| formula | space group | case | theory | remark | result |
|---|---|---|---|---|---|
| monoclinic SbSe2 | #15 | - | GGA-PBEsol | - | average volume per atom 27.6 Å^3/atom |
| Ga4TeSeS2 | P3m1 | -3% biaxial strain in the (0001) plane | PBE+D3(BJ) | - | average volume per atom 23.4 Å^3/atom |
| hexagonal FeI3O9 | #173 | +0.8% [0001] uniaxial strain | GGA-PBE | not the ground state | average volume per atom 15.8 Å^3/atom |
| tetragonal ScGaAl2N4 | #111 | +1.6% biaxial strain in (001), no Poisson relaxation | GGA-PBEsol | - | static relative permittivity 10.9 |